DFT results

| Formula | Case | Method | Remark | Result |
|---|---|---|---|---|
| W (110), bare | reaction HfCp(NMe2)3 → C11H22HfN3* + H* (by C-H scission; HfCp(NMe2)3 = (cyclopentadienyl)tris(dimethylamido)hafnium) at a full inhibitor layer of isopropanol (bound by iPrOH → C3H7O* + ½ H2; 4.0 per nm²), less one molecule per cell,, 1.48 nm² supercell, gas pressure 10 Pa | transition-state theory on r2SCAN+rVV10 | not checked against measurements; a structure isn't fully relaxed; an unconfirmed saddle; with estimated vibrations | log10(k_−1/s⁻¹) for the reverse step at 250 °C 6.8 |
| Si(100)-(2×1):H with one H bonded to each Si of every dimer | band of the umbrella of CH3 bonded to N (one mode per cell) at the reacting site after the step Si-H* + Hf(NEtMe)4 → Si-NEtMe* + HfH(NEtMe)3, 1.2 nm² supercell | rev-vdW-DF2 | the product may have lower forms | harmonic frequency 1402 cm^-1 |
| 4-layer stack of InSe in AbbA BccB CbbC BccB stacking | site letters run upward through the stack, cations lowercase and anions uppercase | rev-vdW-DF2 | not checked against measurements | vertical distance between the adjacent surface atomic planes of layers 1 and 2, counted from the bottom 3.007 angstrom; vertical distance between the adjacent surface atomic planes of layers 2 and 3, counted from the bottom 3.073 angstrom; vertical distance between the adjacent surface atomic planes of layers 3 and 4, counted from the bottom 3.078 angstrom |
| CH3CH2CH2* ⟶ CH3CH2CH* + H* at the Si-terminated (011) facet of PtSi (lattice constants b < a < c) | - | harmonic transition-state theory on r2SCAN+rVV10//rev-vdW-DF2 | the same calculation in rev-vdW-DF2 missed its lab check on barriers; the barrier may be too low, as DFT didn't follow the whole path | base-10 logarithm of the forward reaction rate constant in s⁻¹ at 200 °C -5.5; base-10 logarithm of the forward reaction rate constant in s⁻¹ at 300 °C -2.4; base-10 logarithm of the forward reaction rate constant in s⁻¹ at 400 °C -0.1; common logarithm of the rate constant of the back reaction in s⁻¹ per site, at 300 °C and unit coverages 3.3 |
| corundum (alumina) | complex formed by a germanium-for-aluminum substitution and a vacancy on the oxygen sublattice, charge -2, spin 1/2, about C1 symmetry, nucleus: O with 3 Al at 1.77 to 1.85 Å, 2.41 Å from the atom with the most spin | r2SCAN on HSE06 geometries | in a test radical the isotropic part was over 25% off the all-electron value | isotropic ¹⁷O hyperfine constant A_iso -93.6 MHz; anisotropic part b of the ¹⁷O hyperfine interaction (A∥ = a_iso + 2b) -14.2 MHz |
| F loss from SiF(OH)2⁺ to give Si(OH)2⁺ in the gas phase | - | ωB97M-V//ωB97X-D3(BJ) | not checked against measurements | D(0 K) 6.17 eV |
| methylated a-SiO2 slab modeling SiOCH, bearing 2.8 Si-CH3 groups and 1.4 OH groups per nm² | reaction O-H* + GeCl4 → O-GeCl3* + HCl, 1.45 nm² surface unit cell | optB88-vdW//r2SCAN+rVV10 | r2SCAN+rVV10 missed its lab check on barriers; one patch of a glass that a learned potential made; the slab may have a lower form | activation energy from the adsorbed state 1.08 eV; transition-state level, with the zero of energy at the separated reactants 0.46 eV |
| fluorine incorporated in place of oxygen in an amorphous InGaZnO4 network quenched at 270 kelvin per picosecond | O site with d(O–Ga) = 1.82 Å and d(O–In) = 2.14, 2.32 Å in the defect-free cell, εF at CBM, μ = ½E(F2) and ½E(O2) | r²SCAN | a learned potential made the glass; not checked against measurements; one site in one model; in a larger cell the conduction band may take its electrons | formation energy at charge -1 0.78 eV |
| gaseous MoCpCl(CO) | name: carbonylchloro(cyclopentadienyl)molybdenum | B2GP-PLYP-D3(BJ)//ωB97X-D3(BJ) | the singlet is spin-contaminated, so the true gap is probably about twice this | singlet–triplet electronic energy gap (ES − ET) 0.18 eV |
| β-Si3N4(0001) slab terminated by 6.0 NH2 and 6.0 NH per square nanometer of surface | Mo atom (in C10H24MoN3; bonded to 3 N, and to N of the surface) of the adsorbed product of the step N-H* + Mo(NtBu)2(NMe2)2 → N-Mo(NtBu)2(NMe2)* + HNMe2, at a coverage of 0.67/nm² | PBEsol ΔSCF on r2SCAN+rVV10 geometries | not checked against measurements; the product may have lower forms; less sure for a transition metal in a compound | core-level Mo 3d5/2 binding-energy shift (relative to Mo bonded to 4 N in gaseous Mo(NtBu)2(NMe2)2) -0.77 eV |
| HCl adsorbed on Ir(111) precovered with 5.8 I per nm² | 1.03 nm² cell | RPBE//rev-vdW-DF2 | the same calculation in rev-vdW-DF2 missed its lab check on clean surfaces | adsorption energy, with more negative values meaning stronger binding 0.05 eV |
| H/Ru(0001) (1 ML, fcc hollow) | O atom (bonded to 3 Ru of the surface; accepting an H bond from O) of reacted O3 (split into H2O2 (with H2 from the slab, on Ru) and O (on Ru)), at a coverage of 0.99/nm² | RPBE ΔSCF on r2SCAN+rVV10 geometries | other products may be lower | BE(O 1s) relative to the Fermi edge with single-line experimental calibration 529.94 eV |
| atomic Cl adsorbed on Si-terminated C54-TiSi2(111) precovered with 10.3 Cl per nm² | 1.36 nm² surface supercell | rev-vdW-DF2 | this method missed its lab check on clean surfaces; the surface itself rearranges; the layer rearranges into a lower form than its reference; the layer has a lower arrangement that the search missed; may include a further rebuilding of the surface | adsorption energy, with more negative values meaning stronger binding -2.91 eV; ΔE_ads relative to the clean surface (positive = weaker adsorption) 0.39 eV |
| the gas-phase ion-pair formation e⁻ + NiH(acac) → Ni(acac)⁺ + H⁻ + e⁻ | acac: acetylacetonato | r2SCAN-D4//ωB97X-D3(BJ) | not checked against measurements | thermodynamic threshold energy at 0 K 8.95 eV |
| fluorinated β-Ga2O3(010) with 11.6 F/nm² | reaction Ga* + 3 F* + 3 iPrOH(g) → Ga vacancy + Ga(OiPr)3(g) + 3 HF(g) at a top Ga atom (originally bonded to 3 F and 2 O), surface unit cell of 1.37 nm² | HSE06-D3(BJ)//r2SCAN+rVV10 | r2SCAN+rVV10 missed its lab check on which materials etch; the surface is metastable, as it has a lower form | energy change of the overall reaction per etched atom 4.99 eV |
| In-Ga-Zn oxide (amorphous, 3:2:1 metal atomic ratio) | In atom (bonded to 6 O; 2.69 Å from the defect) at interstitial H (charge +1; as a hydroxyl; nearest metals In at 2.5 Å, In at 2.7 Å, In at 2.7 Å, In at 2.9 Å and Ga at 2.9 Å) | LAK on r2SCAN geometries | such values missed their lab check, which had only other elements; a learned potential made the glass | C_Q (e²qQ/h) of ¹¹⁵In -131 MHz |